DFT results

Q: What does DFT (r2SCAN) give for ZrTiAu2In4 (space group Cmmm)?
A: The D_calc is 10.34 g/cc, the nearest-neighbor distance averaged over all atoms is 2.985 angstrom, the mean bond length at the Ti site for 12-fold coordination is 3.025 angstrom and the mean bond length at the Zr site for 12-fold coordination is 3.063 angstrom.

Task: estimate the DFT (r2SCAN) result for an As-for-Sn substitution in Sn3 Ti5 (space group P6_3/mcm, no. 193) (8.33% As-doped).
Answer: lattice parameter a 8.008 angstrom, c-axis lattice parameter 5.410 angstrom, average nearest-neighbor distance at the 11-coordinate dopant site 2.817 angstrom and per-atom volume change ΔV/V0 -1.349 %